Computed values

orthorhombic AgAuP₄ (Cmmm, no. 65) | r2SCAN | density of states at the Fermi energy: 0.24 per eV per atom
Sr3Au2 (R-3) | r2SCAN | elastic modulus c15: 0.2 GPa
tetragonal Sr₂Ca₂As₂O (I4/mmm, no. 139) | r²SCAN+rVV10 shifted to the HSE06 gap | theoretical absorption threshold measured from the band-gap energy: 0.04 eV | direct-transition absorption onset at α = 10 × 10⁴ cm⁻¹: 2.87 eV | coefficient of direct absorption for 589 nm light: 4.3 per μm | ideal solar cell efficiency for a 0.5 μm thick absorber with direct absorption only: 26.2 %
LiSr2ReO6 (I4/m) | r2SCAN | ⟨V_Bader⟩(Li): 2.9 Å^3 | ⟨V_Bader⟩(Sr): 15.8 Å^3 | ⟨V_Bader⟩(Re): 8.3 Å^3 | ⟨V_Bader⟩(O): 13.1 Å^3
monoclinic molybdenum(III) metaphosphate (MoP₃O₉) (Cc, no. 9) | r²SCAN+U | elastic modulus c11: 109 GPa | elastic modulus c12: 32.7 GPa | elastic modulus c13: 20.5 GPa | elastic modulus c22: 96.3 GPa | elastic modulus c23: 36.5 GPa | elastic modulus c33: 74.2 GPa
tetragonal HfZr₂Rh (P4/mmm, no. 123) | r2SCAN | ⟨V_Bader⟩(Hf): 23.5 Å^3 | ⟨V_Bader⟩(Zr): 16.8 Å^3 | ⟨V_Bader⟩(Rh): 23.0 Å^3
monoclinic Na₃Sc₂AlO₆ (C2/m, no. 12) | r2SCAN | electron mass parallel to the a-axis: 0.97 m_0 | electron effective mass along b: 1.1 m_0 | out-of-plane (⊥ ab) electron effective mass m*: 9.5 m_0
tetragonal Ti₂FePtSb₂ (I4̄2d, no. 122) | r2SCAN | basal-plane hole effective mass: 1.4 m_0 | hole effective mass along [001]: 3.4 m_0
orthorhombic CoPd₂S₄ (Imma, no. 74) | r2SCAN | number of electrons in occupied 3d states per Co atom: 7.7 | barycentre of the filled part of the Co 3d band referenced to the Fermi energy: -2.01 eV | number of electrons in occupied 4d states per Pd atom: 8.8 | barycentre of the filled part of the Pd 4d band referenced to the Fermi energy: -3.54 eV | number of electrons in occupied 3p states per S atom: 4.4 | barycentre of the filled part of the S 3p band referenced to the Fermi energy: -4.23 eV
tetragonal Hf₃Pt₅ (P4/mmm, no. 123) | r2SCAN | reflectance (λ = 450 nm): 40 % | reflectance (λ = 550 nm): 38 % | reflectance (λ = 633 nm): 35 % | reflectance (λ = 650 nm): 34 %
monoclinic YBi₃Ti₃O₁₂ (Pc, no. 7) | r2SCAN | number of electrons in occupied 3d states per Ti atom: 2.0 | barycentre of the filled part of the Ti 3d band referenced to the valence band edge E_v: -3.09 eV | number of electrons in occupied 2p states per O atom: 4.9 | barycentre of the filled part of the O 2p band referenced to the valence band edge E_v: -2.36 eV
rhombohedral RaPuF₆ (R3̄m, no. 166) | r²SCAN+U | net spin moment: 0.5 μB/atom